1. cubic CuRuMgSi (space group No. 216): SevenNet-0 (machine-learned potential) K_0 174 GPa
2. rhombohedral SnInAu2Sb2 (space group No. 160): HSE06 K_0 74 GPa
3. trigonal Au2CaSrP2 (space group No. 164): PET-MAD-S 1.6 (machine-learned potential) K_0 67 GPa
4. LiCu2VS3Se (space group Cm): HSEsol K_0 27 GPa